Calculated properties

GaAlSb2 [R3m], substitutional magnesium on the gallium site (MgGa), growth conditions giving the lowest defect formation energy | r²SCAN+rVV10 with HSE06 band edges | defect formation energy at mid-gap 0.39 eV
In0.108Al0.892P [F-43m], random alloy | r²SCAN+rVV10 | average In–P bond length 2.52 Å | average Al–P bond length 2.37 Å
SnS [Cmcm], (021) surface, ending in S over Sn, from the bulk band edges | HSE06 | conduction band minimum below the vacuum level 4.31 eV [expt.: SnS (Pnma): electron affinity = 3.65 eV (single crystal, 300 K, XPS and IPES)]
KH2PO2 [C2/c], (001) surface, ending in H over O | r2SCAN | vertical relaxation of surface hydrogen (negative towards the centre of the slab) 0.15 Å
Mg2OSe [Pmmn], substitutional chlorine on the oxygen site (ClO) | HSE06 | (0/+1) defect level above the top of the valence band 3.55 eV | (0/+1) defect level below the bottom of the conduction band 0.02 eV
manganese thiogallate (MnGa2S4) [I-4], (102) surface plane, top layer MnGa2S4, then MnGa2S4, from the bulk band edges | HSE06 | ionization energy 7.16 eV
ScAl(BO3)2 [R-3], (01-12) surface, ending in BO over 2 O | r2SCAN | E − E_VBM of occupied surface states 0.72 eV | average surface stress (f_xx + f_yy)/2 (positive in tension) 1.3 N/m
AuGa2 [Fm-3m], neutral gold vacancy (VAu), Au-rich | r2SCAN | energy of formation 1.37 eV